First-principles data

Sc2CrMoN4 (space group No. 1) by r2SCAN → largest site-resolved magnetic moment 2.33 μ_B, magnetization 0.00 T, energy advantage of parallel spin alignment over the best alternative arrangement -25 meV per magnetic atom